Simulation summary

DFT-HSE06 predicts that a C-for-O substitution next to a native Ga interstitial (C_O–Gaᵢ) in β-gallium oxide (space group C2/m) (remark: C_O–Ga_i(+6) may not be converged) has a metastable transition level above valence band (+6/+5) of 1.64 eV and a metastable transition level below conduction band (+6/+5) of 2.54 eV.

DFT-HSE06 gives the (112) surface of BaSnS3 (space group Pnma) (ending in half a plane of S over half a plane of S and 2 S, from the bulk band edges) an electron affinity of 4.45 eV.

DFT-r2SCAN gives a (101̄0)-oriented surface of Rb₂Mo₃O₉(SeO₃) (space group P6₃) (outermost layer O (out of MoO₄), subsurface a half-occupied layer of Se, O, MoO₃ (out of MoO₄) and MoO₂, from the bulk band edges) an electron affinity of 4.46 eV.

DFT-r2SCAN predicts that a (100)-oriented surface of barium copper sulfur fluoride (BaCuSF) (space group P4/nmm) (outermost layer BaCuSF, subsurface BaCuSF) has an outer atoms move out from slab middle (Ba) of -0.01 Å, an outer atoms move out from slab middle (Cu) of -0.69 Å, an outer atoms move out from slab middle (S) of -0.04 Å and an outer atoms move out from slab middle (F) of 0.33 Å.

DFT-r2SCAN gives YAgSn (101̄2) (space group P6₃mc) (outermost layer a half-occupied layer of Ag, subsurface Sn and 2 Y) a work function of 3.62 eV.

DFT-HSE06 predicts that a native Cd interstitial (Cdᵢ) in NaCdAs (space group Pnma) (remark: further charges may be stable) has a transition level above valence band (+2/+1) of 0.23 eV, a transition level below conduction band (+2/+1) of 0.00 eV, a transition level above valence band (+1/0) of 0.23 eV and a transition level below conduction band (+1/0) of 0.00 eV.

DFT-r2SCAN gives the (100) surface of LaNiRhSbP (space group P4/nmm) (ending in LaNiRhSbP over LaNiRhSbP) a surface energy of 1.15 J/m2.

DFT-r2SCAN gives 8H-silicon carbide (101̄1) (outermost layer SiC, subsurface C and, on the other side, outermost layer SiC, subsurface Si) a mean surface energy of 3.72 J/m² and a mean tensile surface stress averaged over directions of 0.9 N/m. Experimentally, SiC (hexagonal, P63mc) has a mean surface energy of 3 J/m².

DFT-r2SCAN gives a (011)-oriented surface of barium tellurite (BaTeO₃) (space group P2₁/m) (outermost layer Te, subsurface O) a filled surface states above valence top of 0.19 eV and a tensile surface stress averaged over directions of 0.2 N/m.

DFT-r2SCAN predicts that NbRuP (space group Pnma) has a nearest neighbours (Ru–P) of 2.35 Å and a nearest neighbours (Nb–P) of 2.63 Å.

DFT-r2SCAN predicts that FePt₂Cu (001) (space group P4/mmm) (outermost layer a half-occupied layer of FeCu, subsurface 2 Pt) has a moment within spheres of topmost atoms (Fe) of 3.50 μB.

DFT-r2SCAN predicts that Ba₁₃Bi₁₁O₃₆ (212) (space group P1̄) (outermost layer Ba₈O₇ (out of Ba₁₂O₁₀), subsurface O) has a work function of 2.69 eV.

DFT-HSE06 predicts that a Ge-for-Si substitution next to a Hf-for-Si substitution (Ge_Si–Hf_Si) in beta-silicon nitride has a binding energy (positive if they attract) (Fermi level at the valence band's top) of -0.06 eV, a binding energy (positive if they attract) (Fermi level at mid-gap) of -0.06 eV and a binding energy (positive if they attract) (between neutral defects) of -0.06 eV.

DFT-r2SCAN gives Zr₃O (101̄0) (space group R32) (outermost layer Zr₃O, subsurface Zr₃O) a work function of 3.10 eV.

DFT-r2SCAN predicts that Ba₂NiO₄ (110) (space group I4/mmm) (outermost layer a half-occupied layer of O, subsurface Ba₂NiO₂) has a tensile surface stress averaged over directions of 0.7 N/m.

PBE0 predicts that Zr on Y's site next to interstitial H in cubic Y2O3 (space group Ia-3) has a binding energy (positive if they attract) (Zr_Y(+1) + H_i(+1) → Zr_Y–H_i(+2)) of -0.26 eV, a binding energy (positive if they attract) (Zr_Y(+1) + H_i(-1) → Zr_Y–H_i(0)) of 0.30 eV, a binding energy (positive if they attract) (Zr_Y(0) + H_i(-1) → Zr_Y–H_i(-1)) of 0.14 eV and a binding energy (positive if they attract) (Zr_Y(-1) + H_i(-1) → Zr_Y–H_i(-2)) of -0.05 eV.

r2SCAN with HSE06 band edges predicts that a vacancy on the O sublattice (V_O) in tetragonal lithium metaborate (remark: further charges may be stable) has an emission width at 300 K (electron capture at charge +2) of 1.03 eV.

r2SCAN+rVV10 gives Tl₃BiCl₆ (110) (space group P4₂/m) (outermost layer a half-occupied layer of Tl, subsurface Cl, from the bulk band edges) an electron affinity of 3.08 eV.

DFT-r2SCAN gives a random alloy of V3Ge0.5Ga0.5 (space group Pm-3n) a mixing energy of 2.5 meV/atom, an interaction parameter of 0.040 eV per shared site, a density of 6.82 g/cm³ and a volume above Vegard's law of 0.1 %.

DFT-r2SCAN gives YbMn₄Al₈ (101) (space group I4/mmm) (outermost layer YbMn₂Al₂, subsurface Al and, on the other side, outermost layer Al, subsurface Al and Mn₂Al₂) a mean surface energy of 1.59 J/m² and a mean tensile surface stress averaged over directions of -0.1 N/m.

r2SCAN+rVV10 predicts that NiPtBi₄ (space group P2/m) has an exfoliation energy of 47.4 meV/Å², an exfoliation energy of 223 meV/atom, a layer states at Fermi level of 0.56 per eV per atom, a layer work function of 4.02 eV and a layer thickness between outermost nuclei of 2.60 Å.

DFT-r2SCAN predicts that a Mg-for-B substitution next to a vacancy on the B sublattice (Mg_B–V_B) in hexagonal boron nitride (remark: Mg_B–v_B(-4) may not be converged; Mg_B–v_B can rearrange into a lower defect; v_B(-3) may not be converged; v_B can rearrange into a lower defect) has a binding energy (positive if they attract) (Mg_B(-1) + v_B(-3) → Mg_B–v_B(-4)) of 0.35 eV.

DFT-r2SCAN predicts that stannite-type copper manganese tin selenide has an energy above hull of 12 meV/atom, a cohesive energy of 3.54 eV/atom, a density of 5.40 g/cm³ and a formation energy with spin-orbit coupling of -0.489 eV/atom. In experiments on it, the density is 5.43 g/cm³ (tetragonal, X-ray density).

RPA+ on r2SCAN's orbitals predicts that diffusion of the Na_Zn-V_Zn complex in zinc oxide (ZnO) (3- charge state) (remark: The guest and the vacancy have formal charges of one sign, so they may repel, and be kept together only by the definition; this method missed its lab check) has a migration barrier (within the (0 0 1) plane) of 1.24 eV.

DFT-HSE06 gives Ta on Sn's site next to a vacancy of O in rutile SnO2 (space group P42/mnm) a binding energy (positive if they attract) (Ta_Sn(+1) + v_O(+2) → Ta_Sn–v_O(+3)) of -0.77 eV and a binding energy (positive if they attract) (Ta_Sn(+1) + v_O(0) → Ta_Sn–v_O(+1)) of -0.41 eV.

DFT-r2SCAN predicts that a neutral vacancy on the Al sublattice (V_Al) in Ni₁₅CuAl₄ (space group P4/mmm) (2h site at (0.5, 0.5, 0.2), Al-rich conditions) has a unrelaxed formation energy of 3.62 eV and a change of net moment of 1.5 μB.

DFT-r2SCAN gives the (101) surface of SrAu4Cd2 (space group I4/mmm) (ending in 2 Au over Cd) a surface energy of 0.82 J/m2.

DFT-HSE06 predicts that KNaGeO₃ (100) (space group Pna2₁) (outermost layer Na (out of KNaGeO), subsurface O, KGeO (out of KNaGeO), O, O and KNaGeO, from the bulk band edges) has an electron affinity of 0.50 eV.

DFT-HSE06 gives Mg₃WN₄ (110) (space group Pmn2₁) (outermost layer Mg, subsurface N and Mg, from the bulk band edges) an ionization potential of 5.39 eV.

r2SCAN+rVV10 predicts that Mg₂In₂S₅ (space group P3̄m1) has a layer strain when freed of 0.0 %, a layer spacing in the crystal of 15.65 Å and a shortest contact between layers of 3.77 Å.

DFT-r2SCAN predicts that an O-for-N substitution next to a S-for-N substitution (O_N–S_N) in aluminum nitride (AlN) has a binding energy (positive if they attract) (O_N(+1) + S_N(+1) → O_N–S_N(+2)) of -0.46 eV and a binding energy (positive if they attract) (O_N(-1) + S_N(+1) → O_N–S_N(0)) of 1.24 eV.

r2SCAN with HSE06 band edges predicts that a vacancy on the Nb sublattice (V_Nb) in barium aluminum niobate (Ba₂AlNbO₆) (space group Fm3̄m) has a transition level above valence band (0/-1) of 1.69 eV, a transition level below conduction band (0/-1) of 2.79 eV, a transition level above valence band (-1/-4) of 1.71 eV, a transition level below conduction band (-1/-4) of 2.78 eV, a transition level above valence band (-4/-5) of 1.95 eV and a transition level below conduction band (-4/-5) of 2.53 eV.